Computed values

| compound | symmetry | system | functional | remark | result |
|---|---|---|---|---|---|
| SrCaAuCu | Amm2 | - | PET-OMAD-S (machine-learned potential) | - | B0 40 GPa |
| AgBC₄P₂N₂ | Cmm2, no. 35 | - | r2SCAN+D3(BJ) | doubtful | electron band mass 2.84 mₑ |
| ordered InAs₀.₂₅P₀.₇₅ | Pm3̄m, no. 221 | -2% uniaxial strain along [110] | OFR2 | - | density of states N(E) averaged over approximately EF ± 0.2 eV 0.561 states/eV per atom; total energy per atom referenced to zero strain 2.157 meV atom⁻¹; uniaxial stress σ (positive in tension) -1.839 GPa |
| AcGaF₆ | R3̄m, no. 166 | at 8 GPa | hybrid DFT (HSE06) | - | calculated electronic band gap 9.01 eV |
| ordered SnGe₁.₅Si₀.₅N₄ | R3m, no. 160 | - | DFT-PBEsol | - | lowest optical-branch frequency at the BZ center (negative for an imaginary mode) 115.8 cm^-1; mean electronic dielectric constant ε∞ 7.201; Tr(κL)/3 at room temperature 14.95 W/m-K; in-plane (⊥ c) lattice thermal conductivity at room temperature 14.48 W/m-K; average lattice thermal conductivity of the isotopically pure crystal at room temperature 15.38 W/m-K; orientationally averaged refractive index in the long-wavelength limit 2.683 |
| NiAuIn | Imma, no. 74 | +3% uniaxial strain along [010] | hybrid DFT (HSE06) | - | lowest optical-branch frequency at the BZ center (negative for an imaginary mode) 28.75 cm^-1 |
| MoMn2O6 | P-31m | - | hybrid DFT (HSE06) | - | highest spin moment of any atom 2.902 Bohr magnetons |
| CaLaRu₂Sn₂ | P4mm, no. 99 | - | DFT (r2SCAN) | - | volume per atom 24.5 Å³ per atom |
| CoGaSn | F4̄3m, no. 216 | - | hybrid DFT (HSE06) | - | density of states N(E) averaged over approximately EF ± 0.2 eV 0.440 states/eV per atom; average vF 9.233 10⁵ m/s |
| PdGa₂F₆ | Fm3̄m, no. 225 | - | DFT (r2SCAN) | without LO-TO splitting | highest optical phonon frequency at Γ 596 cm^-1 |
| Ca₂PdZn₃ | R3̄m, no. 166 | - | DFT (LDA) | - | ΔEf -0.45 eV/atom |
| Sn₂ZnO₃ | P2₁/m, no. 11 | - | hybrid DFT (HSE06) | - | volume per atom 18.2 Å³ per atom |
| BaAg2SiSe4 | I222 | - | DFT (r2SCAN) | - | volume per atom 26.5 Å³ per atom |
| YGe₂ | P2₁/m, no. 11 | - | rev-vdW-DF2 | doubtful | density of states N(E) averaged over approximately EF ± 0.4 eV 0.439 states/eV per atom |
| HfNbO₄ | I4₁md, no. 109 | - | PET-OMat-S (machine-learned potential) | - | single-crystal elastic constant C44 79.56 GPa; ν_VRH 0.327; longitudinal sound velocity vl (polycrystalline) 6.550 km/s; transverse wave speed cT in a polycrystalline solid 3.320 km/s; elastic-constant Debye temperature TD 476.5 K |
| ordered WS₀.₅Te₀.₅Se | Cm, no. 8 | - | rVV10 | doubtful: it relaxed to a cell whose proportions differ from the given one's by over 8% | B0 50 GPa |